First-principles data

| compound | space group | case | measured | theory | result |
|---|---|---|---|---|---|
| HfTi2VSi4 | Pmm2 | at 2 GPa | - | TPSS | density of states within about 0.2 eV of the Fermi level 0.530 states/eV per atom |
| NaCl-type indium arsenide | - | - | - | LDA | density of states within about 0.2 eV of the Fermi level 0.562 states/eV per atom; mean Fermi velocity 8.563 10⁵ m/s |
| CuZr | R-3m | - | - | PBE | density of states within about 0.2 eV of the Fermi level 1.187 states/eV per atom; mean Fermi velocity 3.564 10⁵ m/s; energy relative to the Cm structure 307.8 meV/atom |
| orthorhombic Mn5NiSnGe | #38 | - | - | BLYP | density of states within about 0.2 eV of the Fermi level 0.859 states/eV per atom; spin polarisation near the Fermi level 8.04 %; largest spin moment on one atom 2.094 μB |
| TaReS2Te2 | P-6m2 | - | - | rev-vdW-DF2 | density of states within about 0.2 eV of the Fermi level 0.595 states/eV per atom |
| orthorhombic Ni3Au3Sn2 | #25 | - | - | LDA | density of states within about 0.2 eV of the Fermi level 0.583 states/eV per atom |
| W3Mo | P2/m | - | - | WC | density of states within about 0.2 eV of the Fermi level 0.474 states/eV per atom; mean Fermi velocity 7.573 10⁵ m/s |
| MnTa | Cmmm | - | - | RPBE | density of states within about 0.2 eV of the Fermi level 0.947 states/eV per atom; mean Fermi velocity 4.224 10⁵ m/s; spin polarisation near the Fermi level 36.12 %; largest spin moment on one atom 0.741 μB |
| monoclinic TaZrTe4 | #10 | at the lattice parameters of TaPtTe4 | - | rVV10 | density of states within about 0.2 eV of the Fermi level 0.648 states/eV per atom |
| Fe6GaBi | P-6m2 | spins alternating (0001) planes | - | r2SCAN | density of states within about 0.2 eV of the Fermi level 0.815 states/eV per atom; spin polarisation near the Fermi level -13.88 %; largest spin moment on one atom 2.758 μB; energy relative to the ferromagnetic start 260.9 meV per Fe atom |
| Si2GeC | P-4m2 | +1.6% uniaxial strain along [110] | - | rSCAN | density of states within about 0.2 eV of the Fermi level 0.168 states/eV per atom; mean Fermi velocity 4.792 10⁵ m/s |
| hexagonal WReS4 | #187 | pressure: 2 GPa | - | LDA | density of states within about 0.2 eV of the Fermi level 0.527 states/eV per atom |
| HfVN2 | P-6m2 | - | - | LAK | density of states within about 0.2 eV of the Fermi level 0.433 states/eV per atom |
| rock-salt vanadium carbide | - | - | shear modulus 159 GPa, Young's modulus 422 GPa | PBEsol | density of states within about 0.2 eV of the Fermi level 0.544 states/eV per atom; mean Fermi velocity 4.790 10⁵ m/s; shear modulus (Hill average) 226.1 GPa; Young's modulus (Hill average) 551.9 GPa; elastic constant C11 703.9 GPa; elastic constant C12 142.2 GPa |
| trigonal Mn2NCl | #156 | nonmagnetic calculation | - | PBEsol | density of states within about 0.2 eV of the Fermi level 0.962 states/eV per atom; mean Fermi velocity 1.089 10⁵ m/s; energy relative to the ferromagnetic start 309.2 meV per Mn atom |
| rhombohedral PtCu4Al2 | #160 | uniaxial ε_[0001] = +1.6%, ε⊥ = 0 | - | PBEsol | density of states within about 0.2 eV of the Fermi level 0.337 states/eV per atom; energy relative to the unstrained cell 2.025 meV/atom; uniaxial stress, positive in tension 3.498 GPa |